crystal, space group, system, method, result
Nb11W5, Pm-3m, -, DFT (r2SCAN), unit-cell parameter a 6.504 angstrom
6R-TaSe₂, R3m, "barium-for-tantalum substitution (Ba_Ta) (site 2 of 2), 1 of 8 replaced", r²SCAN+D3(BJ), unit-cell parameter a 3.605 angstrom; c lattice constant 37.70 angstrom; average distance from the impurity site to the 6 nearest atoms 2.919 angstrom; volume change per atom 7.723 %